At the HSE06 (relaxed in HSE06) + transition-state theory with r²SCAN prefactors level, H_i in a-In-Sn-O (In:Sn = 9:1) (153-atom sample no. 5) (remark: a learned potential made the glass; the activation energy is too high, to judge by measurements) shows a log₁₀(D / cm² s⁻¹) in charge state +1 at 100 °C of -16.6, a log₁₀(D / cm² s⁻¹) in charge state +1 at 200 °C of -13.6, a log₁₀(D / cm² s⁻¹) in charge state +1 at 300 °C of -11.7 and a log₁₀(D / cm² s⁻¹) in charge state +1 at 400 °C of -10.4.
According to PBEsol ΔSCF on r²SCAN+rVV10 geometries, an Al atom (bonded to H and 2 C, and to O of the surface) of intact adsorbed AlHMe2 on OH-terminated α-cristobalite SiO2(101) bearing 4.9 single Si–OH groups per square nanometer (coverage 0.61 per nm²) (remark: its lab check passed, but had no case like this; its calibration, in a metal, may not carry over) has an Al 2p3/2 binding energy (referenced to the vacuum level of the adsorbate-free surface, calibrated to one measured line) of 78.60 eV.